DFT results

[DFT-LDA] FeNi3 (space group I4/mmm): theoretical band gap = 0.00 eV
[GLLB-SC] GeS₂ (germanium disulfide) (space group #122): theoretical band gap = 4.36 eV [measured: GeS2 (phase not stated): band gap = 3.4 eV]
[DFT (PBEsol)] Pb2Sn2SeS3 (space group Cmmm), +1% uniaxial strain along [001]: theoretical band gap = 0.00 eV
[DFT-LDA] Hg₅Se₄Te (space group #156), uniaxial strain ε = -1.5% along [0001]: theoretical band gap = 0.00 eV